DFT results

the insertion of SiH(OH) into H3Si-SH by MP2 (PySCF) -> binding energy of the complex 30.61 kJ/mol, insertion barrier 5.53 kJ/mol, reaction energy -194.56 kJ/mol
SiCl2 + ClH2Si–Cl insertion reaction by ωB97M-V (Psi4, def2-TZVPD) -> binding energy of the complex 14.17 kJ/mol, insertion barrier 46.41 kJ/mol, reaction energy -124.05 kJ/mol
AlCl + H3Si–NH2 insertion reaction by CCSD(T) (Psi4, jul-cc-pV(D+d)Z) -> binding energy of the complex 33.22 kJ/mol, insertion barrier 72.24 kJ/mol, reaction energy -107.30 kJ/mol
SiHCl + H3Si–F insertion reaction by HSE06 (PySCF) -> binding energy of the complex 13.68 kJ/mol, insertion barrier 13.06 kJ/mol, reaction energy -200.04 kJ/mol
AlI + H3Ge–SH insertion reaction by HSE06 (Psi4) -> binding energy of the complex 22.63 kJ/mol, insertion barrier 52.62 kJ/mol, reaction energy -160.49 kJ/mol
the insertion of SiF2 into H3Si-F by r2SCAN (Psi4) -> binding energy of the complex 14.32 kJ/mol, insertion barrier 34.20 kJ/mol, reaction energy -176.47 kJ/mol
CCl(OCH3) + H3Ge–PH2 insertion reaction by OrbMol (a learned potential, on PBE0 structures) -> binding energy of the complex 9.50 kJ/mol, insertion barrier 77.68 kJ/mol, reaction energy -158.86 kJ/mol
AlF + H3Sn–PH2 insertion reaction by CCSD(T) at the basis limit -> binding energy of the complex 10.94 kJ/mol, insertion barrier 68.65 kJ/mol, reaction energy -103.26 kJ/mol
Al(SH) + H3Ge–NHSiH3 insertion reaction by OrbMol (a learned potential, on PBE0 structures) -> binding energy of the complex 43.63 kJ/mol, insertion barrier 23.77 kJ/mol, reaction energy -196.34 kJ/mol
CF(OCH3) + H3Si–PH2 insertion reaction by OrbMol (a learned potential, on PBE0 structures) -> binding energy of the complex 8.19 kJ/mol, insertion barrier 64.10 kJ/mol, reaction energy -130.59 kJ/mol